According to r²SCAN+rVV10 with HSE06 band edges, interstitial B in As2Se3 (C2/m) (under the most favourable growth conditions for the dopant, Δμ_B = -0.27 eV relative to the elemental phase) (remark: a lower state may be missing; not checked against measurements) has a defect formation energy with EF halfway between the VBM and CBM of 0.80 eV.
According to rev-vdW-DF2 with HSE06 band edges, Nb at the Ga position in β-Ga2O3 (C2/m) (Wyckoff position 4i, 6-fold coordinated by O at 2.00 Å on average, Δμi = 0 for all elements (elemental references)) (remark: a lower state may be missing; not checked against measurements) has a defect formation energy with EF halfway between the VBM and CBM of -2.88 eV and a thermodynamically stable charge state at EF = E_VBM + Eg/2 of 2 e.
According to HSE06, Bi at the Hf position in ordered Hf0.5Zr0.5O2 (P-1) (atomically ordered alloy, each species in equilibrium with its pure elemental phase) (remark: a hybrid suits this metal reservoir poorly; not checked against measurements) has a defect formation energy with EF halfway between the VBM and CBM of 8.47 eV, a thermodynamically stable charge state at EF = E_VBM + Eg/2 of -1 e, a formation energy at the VBM for charge state +1 of 7.17 eV and a formation energy at the VBM for charge state -1 of 11.19 eV.
According to HSE06, interstitial H in rutile MgF2 (P42/mnm) (with the pure elements as reservoirs) (remark: not checked against measurements) has a defect formation energy with EF halfway between the VBM and CBM of 1.03 eV, a thermodynamically stable charge state at EF = E_VBM + Eg/2 of 1 e, a formation energy at the VBM for charge state +1 of -3.70 eV and a formation energy at the VBM for charge state -1 of 9.86 eV.
According to rev-vdW-DF2 with HSE06 band edges, Co at the Ti position in tausonite (TiSrO3) (using elemental reference phases for the atomic chemical potentials) (remark: not checked against measurements) has a defect formation energy with EF halfway between the VBM and CBM of 6.96 eV and a thermodynamically stable charge state at EF = E_VBM + Eg/2 of -1 e.
According to rev-vdW-DF2 with HSE06 band edges, interstitial Ti in cubic Y2O3 (Ia-3) (using elemental reference phases for the atomic chemical potentials) (remark: a lower state may be missing; an unsure finite-size correction; not checked against measurements) has a defect formation energy with EF halfway between the VBM and CBM of 0.79 eV and a thermodynamically stable charge state at EF = E_VBM + Eg/2 of 3 e.
According to HSE06, Na on Mo's site in 2H-MoS2 (P63/mmc) (with the pure elements as reservoirs) (remark: a hybrid suits this metal reservoir poorly; not checked against measurements) has a defect formation energy with EF halfway between the VBM and CBM of 5.62 eV, a thermodynamically stable charge state at EF = E_VBM + Eg/2 of -1 e, a formation energy at the VBM for charge state 0 of 6.22 eV and a formation energy at the VBM for charge state -1 of 6.34 eV.
According to r²SCAN with HSE06 band edges, K at the Ge position in ordered Ge0.25Si0.75 (P-4m2) (atomically ordered alloy, each species in equilibrium with its pure elemental phase) (remark: not converged with the cell's size; not checked against measurements) has a defect formation energy with EF halfway between the VBM and CBM of 4.60 eV and a thermodynamically stable charge state at EF = E_VBM + Eg/2 of 0.00 e.